Computed values

monoclinic HfO2, O-site As (As(O)), 4-fold Hf-coordinated O site, mean distance 2.20 Å, total magnetic moment 1 μB for q = +4 and 0 μB for q = +3 | DD-r²SCAN (remark: it has rearranged away from the named sites; one charge is never the lowest (negative U); an unsure charge correction; such values missed their lab check) | vertical emission energy for radiative capture of an electron by the defect in charge state +4 3.69 eV | vertical photoionisation energy for electron release from charge state +3 5.58 eV
wurtzite GaN (space group P63mc), Cd on Ga's site, net spin 1 μB at charge 0 and 0 μB at charge -1 | HSE06 hybrid DFT (remark: such energies were too low in their lab check) | vertical emission energy for radiative capture of an electron by the defect in charge state 0 2.31 eV | vertical photoionisation energy for hole release from charge state 0 0.90 eV
β-Si3N4, nitrogen–silicon divacancy (V(N)–V(Si)), 3-fold Si-coordinated N site, mean distance 1.73 Å, total magnetic moment 0 μB for q = -1 and 1 μB for q = -2, metastable configuration for q = -1 | r2SCAN meta-GGA (remark: a lower electronic state was found; one charge is never the lowest (negative U); such energies were too low in their lab check) | vertical emission energy for radiative capture of an electron by the defect in charge state -1 4.02 eV | vertical photoionisation energy for electron release from charge state -2 4.63 eV | vertical emission energy for recombination of a valence band hole with the defect in charge state -2 0.36 eV | vertical photoionisation energy for hole release from charge state -1 0.97 eV
low quartz (SiO2), Si-site Zn (Zn(Si)), M_tot = 2 μ_B at q = +2, M_tot = 1 μ_B at q = +1 | DD-r²SCAN (remark: it has rearranged away from the named sites; the same atoms are lower as another defect; the spin is unsure; such values missed their lab check) | vertical emission energy for radiative capture of an electron by the defect in charge state +2 6.84 eV | vertical photoionisation energy for electron release from charge state +1 10.19 eV | vertical emission energy for recombination of a valence band hole with the defect in charge state +1 0.39 eV | vertical photoionisation energy for hole release from charge state +2 3.74 eV
4H-SiC, Si-site Hg (Hg(Si)), h configuration on the Si sublattice, M(q = 0) = 2 μ_B, M(q = -1) = 1 μ_B | HSE06 hybrid DFT (remark: such energies were too low in their lab check) | vertical emission energy for radiative capture of an electron by the defect in charge state 0 1.80 eV | vertical photoionisation energy for electron release from charge state -1 2.36 eV | vertical emission energy for recombination of a valence band hole with the defect in charge state -1 0.78 eV | vertical photoionisation energy for hole release from charge state 0 1.34 eV